Calculated properties

crystal, space group, case, functional, remark, result
NbNi2Si2, I4/mmm, -, SCAN, -, average DOS within approximately ±0.2 eV of the Fermi level 0.546 states/eV per atom
RuMo3, P21/m, at 12 GPa, PBEsol, -, average DOS within approximately ±0.2 eV of the Fermi level 0.910 states/eV per atom
Co3Ni5, P4/mmm, in the Co3Cu5 lattice, HSE12s, -, average DOS within approximately ±0.2 eV of the Fermi level 0.407 states/eV per atom; spin polarization P close to the Fermi level -46.16 %; max. atomic spin moment ms 2.349 μ_B
In2Li2SrP2, R-3m, -, PBEsol, -, average DOS within approximately ±0.2 eV of the Fermi level 0.161 states/eV per atom
CaCuFeGe2, I-4m2, biaxially strained by -1.2% in the (001) plane, PBEsol, not the ground state, average DOS within approximately ±0.2 eV of the Fermi level 0.713 states/eV per atom; spin polarization P close to the Fermi level -29.75 %; max. atomic spin moment ms 1.919 μ_B; total energy per atom referenced to zero strain 1.658 meV per atom; mean in-plane stress σ∥ (positive = tensile) -1.254 GPa
VTi2SiC4, P3m1, -, MS1, -, average DOS within approximately ±0.2 eV of the Fermi level 0.336 states/eV per atom
Fe2Co, P-3m1, biaxially strained by +2.4% in the (0001) plane, TM, -, average DOS within approximately ±0.2 eV of the Fermi level 0.502 states/eV per atom; mean Fermi speed 4.991 10⁵ m/s; spin polarization P close to the Fermi level -38.47 %; max. atomic spin moment ms 2.571 μ_B
SrNbF6, Fm-3m, -2.4% [110] uniaxial strain, PBEsol, -, "average DOS within approximately ±0.2 eV of the Fermi level 1.734 states/eV per atom; total energy per atom referenced to zero strain 1.137 meV per atom; σ (uniaxial, tension positive) -0.491 GPa"